| Crystal | Space group | Case | Method | Remark | Result |
|---|---|---|---|---|---|
| single F-for-O substitution in an amorphous InGaZnO₄ model obtained by cooling at 3 K ps⁻¹ | - | Fermi level at Ec, μ referenced to ½E[F₂] and ½E[O₂] | HSE06 | a learned potential made the glass; not checked against measurements; some sites trap no further electrons | SD of E_form over sites (charge state +1) 0.41 eV |
| gaseous W(PF3)2⁻ | - | doublet, anion of: bis(trifluorophosphine)tungsten | PBE0-D3(BJ)//ωB97X-D3(BJ) | - | electronic spin-state splitting E_quartet − E_doublet 0.21 eV |
| tetragonal zirconium oxide ZrO₂ | P4₂/nmc, #137 | Niᵢ | DD-RSH-CAM | - | distance between Ni and its nearest neighbor O in the +4 charge state 1.79 angstrom; distance between Ni and its nearest neighbor O in the +2 charge state 2.00 angstrom; distance between Ni and its nearest neighbor O in the +1 charge state 2.02 angstrom; distance between Ni and its nearest neighbor O in the 0 charge state 2.09 angstrom |
| dissociation of adsorbed CNH into adsorbed CN and H on Ru(0001) | - | - | harmonic transition-state theory on rev-vdW-DF2 | this method missed its lab check on barriers | log10(kf/s⁻¹) at 200 °C 5.8; log10(kf/s⁻¹) at 300 °C 7.2; log10(kf/s⁻¹) at 400 °C 8.2; log10 of the reverse rate coefficient in s⁻¹ per surface site at 300 °C, for unit coverages of the reacting species 4.2 |
| reaction Rh(acac)(cod)* → Rh(cyclo[CH2CH2CHCHCH2CHCHCH])(acac)* + H* on Rh(211) | - | acac: acetylacetonate, cod: 1,5-cyclooctadiene | r2SCAN+rVV10//rev-vdW-DF2 | this method puts whole depositions too far uphill; the slab's lower magnetic state isn't used | ΔEr (each adsorbed species calculated separately) -1.45 eV |
| amorphous InZnO_x (In/Zn = 2/1) | - | O atom (neighbours Zn at 1.94 Å (which has 4 O), In at 2.14 Å (6 O), In at 2.23 Å (6 O), In at 2.38 Å (4 O); 2.79 Å from the defect) at an O vacancy (charge +1; the missing O was bonded to 3 In; nearest metals In at 1.8 Å, In at 2.3 Å, In at 3.4 Å, In at 3.6 Å and In at 3.7 Å) | LAK on r2SCAN geometries | a learned potential made the glass; it may ionize in a larger cell; this form is never the stable one in HSE06 | s-like net spin within the atom's PAW radius 0.007 electrons; spin-up minus spin-down p occupancy of the atom's PAW sphere 0.051 electrons |
| α-quartz SiO₂ | - | Cuᵢ, at the global minimum of its migration energy profile | PBEsol | not checked against measurements | relaxation volume (charge state +1, electron reservoir at the VBM) 6.9 Å3; relaxation volume at charge +1, Fermi level at the bottom of the conduction band 19.4 Å3 |
| amorphous GaZnO_x (Ga/Zn = 1/5) | - | Zn atom (bonded to 4 O; 2.88 Å from the defect) at an O vacancy holding two H (charge 0; as two H on metals; the missing O was bonded to 4 Zn; nearest metals Zn at 1.7 Å, Zn at 1.8 Å, Zn at 2.8 Å, Zn at 2.9 Å and Zn at 3.7 Å) | r²SCAN | not checked against measurements; a learned potential made the glass; with the core hole its sign may differ | initial-state Zn 1s core-level binding energy shift relative to the Zn average in the defect-free film 0.80 eV; initial-state contribution to the Zn 1s binding energy shift, referenced to the same atom with no defect present 0.57 eV |
| surface reaction SiCl₂N(C(CH₃)(NCH₃))(CH₃)(ads) → SiClN(C(CH₃)(NCH₃))(CH₃)(ads) + Cl(ads) on CoSi₂(111) with Si termination | - | - | optB88-vdW//rev-vdW-DF2 | not checked against measurements | ΔEr (each adsorbed species calculated separately) 0.26 eV |
| diamond cubic Si | Fd-3m, #227 | Co_Si, q = -1, defect density 1×10²⁰ cm⁻³, RTA at 300 K, without phonon-carrier scattering | r2SCAN + T-matrix and Boltzmann transport | this method missed its lab check on dopants that give free carriers; rough, as its electronic state depends on the k-points; its structure depends on the supercell's size | 50% accumulation frequency of the lattice thermal conductivity 1.7 THz; phonon mean free path at 50% cumulative thermal conductivity 400 nm |
| gas-phase reaction Sb(SiMe3)3 + H2O → Sb(SiMe3)2(OH) + SiHMe3 | - | - | ωB97M(2)//PBE0-D3(BJ) | not checked against measurements; the barrier from the reactants' complex may be much higher | apparent enthalpy barrier of the single step at 298 K, relative to infinitely separated reactants 235.4 kJ/mol |
| two-atom system of uncharged Li and Nb in free space | - | zero of energy at infinitely separated atoms, lowest electronic state obtained | scalar-relativistic Hartree-Fock | not checked against measurements | energy relative to the separated atoms at R = 0.8 Å 70.91 eV; energy relative to the separated atoms at R = 0.9 Å 46.59 eV; energy relative to the separated atoms at R = 1 Å 30.89 eV; energy relative to the separated atoms at R = 1.1 Å 20.81 eV; energy relative to the separated atoms at R = 1.2 Å 14.46 eV; energy relative to the separated atoms at R = 1.3 Å 10.14 eV |
| reaction MoH2Cp2* → MoHCp2* + H* on Mo(110) precovered with 11.4 O per nm² | - | 1.75 nm² of surface per periodic cell | harmonic transition-state theory on optB88-vdW//rev-vdW-DF2 | the same calculation in rev-vdW-DF2 missed its lab check on clean surfaces' barriers; the layer has a lower arrangement that the search missed; the barrier may be far too high, as the path may not begin at the reactant's lowest pose; the layer rearranges into a higher form than its reference, and a lower one may exist; a lower path, on which other bonds change too, may exist; may be too fast, as any rise to the separated fragments isn't counted | log10(kf/s⁻¹) at 200 °C -3.7; log10(kf/s⁻¹) at 300 °C -0.7; log10(kf/s⁻¹) at 400 °C 1.5; log10 of the reactive sticking coefficient at 300 °C, neglecting site blocking by the layer -4.1 |
| bare α-Al2O3(0001) | - | ordered monolayer of the thiol C6HF5S (R-SH → RS* + H*, R = pentafluorophenyl, H* on a surface anion), 2.04 molecules per nm², 2 per cell | rev-vdW-DF2 | this kind of calculation missed its lab check; such changes were mostly too negative; a surface atom has sunk, which raises the work function, and another form may be as low | ΔWF upon coating (vacuum-level offset, band bending not included) 1.00 eV |
| bond cleavage in Mo(PF₃)₆* yielding Mo(PF₃)₅* and PF₃* on a hexagonal MoSi₂(10-11) surface terminated by Si atoms | - | - | harmonic transition-state theory on optB88-vdW//rev-vdW-DF2 | the same calculation in rev-vdW-DF2 missed its lab check on barriers | log10(kf/s⁻¹) at 200 °C 0.2; log10(kf/s⁻¹) at 300 °C 2.5; log10(kf/s⁻¹) at 400 °C 4.1; log10 of the reverse rate coefficient in s⁻¹ per surface site at 300 °C, for unit coverages of the reacting species -1.8; log10 of the reaction probability per gas-surface collision at 300 °C -10.0 |
| dissociative electron capture by gaseous MoFCl to give MoCl + F⁻ | - | - | CCSD(T)//ωB97X-D3(BJ) | not checked against measurements | 0 K thermochemical threshold energy 1.76 eV |
| zinc-blende ZnS(110), with one H2S for each top Zn, a third of them split into SH and H | - | band of the wag of SH2 bonded to Zn (the lower in wavenumber of 2 such; 3 modes per cell), 1.2 nm² cell | r2SCAN+rVV10 | not checked against measurements | IIR per cell (E ⊥ surface) 9.3 km/mol |
| third transition state in the aqueous oxidation of the Si-H bond of Si(GeH3)(SiH3)(OH)-H (a cluster model of SiGe) by peracetic acid | - | 3 further explicit waters, etchant at 1 mol/L, multistep oxidation; at this point: H-O forms, Si-H breaks, O-O breaks and 3 H transfers | B3LYP-D4/C-PCM | - | internuclear distance of the scissile Si–H bond to the leaving group 1.588 angstrom; magnitude of the imaginary vibrational frequency 578 1/cm |
| monoclinic HfO₂ | - | In_Hf, charge +1, spin 1, about C1 symmetry, nucleus: Hf with 7 O at 2.04 to 2.20 Å, 2.14 Å from the atom with the most spin | PBEsol on HSE06 geometries | a lower, rearranged state exists; the isotropic part lacks core polarization | A_iso(¹⁷⁷Hf) -6.94 MHz; b(¹⁷⁷Hf) in A∥ = a + 2b -0.19 MHz |
| amorphous 10:1:1 indium-gallium-zinc oxide | - | In atom (bonded to 5 O; 2.81 Å from the defect) at interstitial H (charge -1; as a hydroxyl; nearest metals In at 2.6 Å, In at 2.6 Å, In at 2.8 Å, In at 2.9 Å and In at 3.0 Å) | r²SCAN | such values missed their lab check, which had only other elements; a learned potential made the glass; it may ionize in a larger cell; metals trap two of the electrons, and in HSE06 such forms are almost never as stable as charge +1; includes a lasting rearrangement of the glass | ¹¹⁵In NQCC (C_Q) 158 MHz; EFG asymmetry parameter η 0.76 |
| β-Si₃N₄ | - | Si_N, charge +2, spin 1/2, on the N site with 3 Si at a mean 1.73 Å, about C1 symmetry, nucleus: Si with 3 N at 1.68 to 1.70 Å and 1 Si at 2.33 Å, 2.33 Å from the atom with the most spin | HSE06 | the isotropic part lacks core polarization | ²⁹Si principal hyperfine coupling constant (smallest in magnitude) -49.0 MHz; middle principal silicon-29 HFC value by magnitude -50.2 MHz; ²⁹Si HF tensor principal value Aii (largest in magnitude) -108 MHz |
| gas-phase reaction MoCl5 + Si(NH2)(OSiH3)3 → Mo(NHSi(OSiH3)3)Cl4 + HCl | - | second reactant: a molecular model of an amino group on oxide; surface modeled: silicon oxynitride | PBE0-D3(BJ)//ωB97X-D3(BJ) | not checked against measurements | ΔH‡ (298 K, doublet path, vs. separated reactants) -2.1 kJ/mol |
| the gas-phase dissociation dmp → (CH3)2NCH2CH2 + CH2 | - | parent molecule: 3-dimethylaminopropyl radical | ωB97M-V//ωB97X-D3(BJ) | not checked against measurements | bond dissociation energy at 0 K 4.22 eV |
| gas-phase reaction TiF4(CO) → TiF4 + CO | - | - | ωB97M-V//PBE0-D3(BJ) | not checked against measurements | ΔH_diss(298 K) of the bond 11.0 kJ/mol; reaction free energy at 298 K and 1 bar -24 kJ/mol; reaction free energy at 500 K and 1 bar -49 kJ/mol; reaction free energy at 700 K and 1 bar -75 kJ/mol |
| product complex in the MoO₂Cl + SiH₃Cl abstraction channel of the gas-phase MoO₂Cl₂ + SiH₃ reaction | - | spin-1/2 state | PW6B95-D3(BJ)//ωB97X-D3(BJ) | not checked against measurements | relative enthalpy ΔH at 298 K (isolated reactants taken as zero) -99.5 kJ/mol |
| BN | F-43m | twin lamella three spacings thick on (111), both faces together, repeated every 50 Å | TASK on r2SCAN geometries | not checked against measurements; a shift away from the gap comes only from the repetition | calculated band gap reduction -0.013 eV; valence band maximum relative to that of the perfect crystal 0.030 eV; conduction band offset relative to the perfect crystal (positive upward) 0.044 eV |
| heavily Y-doped In₂O₃ (Ia-3) with 3.12% substitution on the In sublattice (9.5×10²⁰ cm⁻³) | - | neutral impurity under periodic boundary conditions, site surrounded by 6 O, site-symmetry group 2, cell held at the undoped r2SCAN lattice, without spin-orbit coupling | HSE06 on r2SCAN geometries | not checked against measurements; another form is close in energy, and other methods may prefer it | doping-induced valence band edge shift (aligned at the host cores) -0.014 eV; remaining spectral weight at the top of the valence band 97 %; Y-projected weight of the valence-band edge 0.2 %; CBM shift upon doping, with host-core alignment 0.097 eV; band-unfolding weight of the CBM state 97 %; CBM weight on Y 0.7 % |
| amorphous 1:1:4 indium-gallium-zinc oxide | - | O atom (bonded to 1 In and 3 Zn; 3.74 Å from the defect) at interstitial H (charge -1; as H on metal; nearest metals Zn at 1.7 Å, Zn at 1.8 Å, Zn at 2.2 Å, Zn at 2.7 Å and Zn at 2.9 Å) | LAK on r2SCAN geometries | such values missed their lab check; a learned potential made the glass; usually not the lowest form at this charge; the sign means little, as η is near 1 | C_Q(¹⁷O) 1.82 MHz |
| NiSi(111), Ni/Si-terminated: cyclo[C(CH₂CH₃)(SiCl)CHCHCHCH]* → cyclo[C(CH₂CH₃)(Si)CHCHCHCH]* + Cl* | - | - | rev-vdW-DF2 | not checked against measurements; the surface itself rearranges | ΔEr (each adsorbed species calculated separately) -0.47 eV |
| an isolated pair of neutral V and Au atoms | - | lowest electronic state found, relative to the separate atoms | scalar-relativistic r2SCAN | not checked against measurements | energy relative to the separated atoms at R = 0.3 Å 10107.9 eV; energy relative to the separated atoms at R = 0.35 Å 6747.0 eV; energy relative to the separated atoms at R = 0.4 Å 4605.2 eV; energy relative to the separated atoms at R = 0.45 Å 3235.2 eV; energy relative to the separated atoms at R = 0.5 Å 2339.6 eV; energy relative to the separated atoms at R = 0.6 Å 1292.9 eV |
| AlN(10-10), with one NH2 on each top Al and one H on each top N | - | reaction N-H* + AlBr3 → N-AlBr2* + HBr (first ligand exchange), 0.93 nm² cell | rev-vdW-DF2//r2SCAN+rVV10 | not checked against measurements | energy of adsorption before reaction, with negative values for bound states -2.16 eV; energy of reaction between isolated reactants and isolated products -0.93 eV; overall reaction energy at the best site found, separated reactants to separated products -1.37 eV; energy of reaction from isolated reactants to adsorbed products, before any product desorbs -2.23 eV; product desorption energy 1.30 eV |
| Cu(CF3C(O)CC(CF3)O)(cod) adsorbed on Al-terminated θ-CuAl2(001) | - | cod: 1,5-cyclooctadiene | RPBE//rev-vdW-DF2 | the same calculation in rev-vdW-DF2 missed its lab check; some starts fell apart, so it may be short-lived | formation energy w.r.t. Cu(s) + CH₄(g) + H₂O(g) + HF(g) + H₂(g) 20.78 eV |